clean GaN(11-20) surface, neutral Be atom on Ga's site, 1.14 nm² simulation cell | r2SCAN+rVV10 | net Bader charge on the Be atom in the outermost atomic layer: 1.73 e | second-layer Be Bader charge: 1.73 e | Bader charge of the Be atom in the third atomic layer: 1.73 e | net Bader charge on the Be atom, fourth atomic layer: 1.73 e | q_Bader(Be), fifth atomic layer: 1.73 e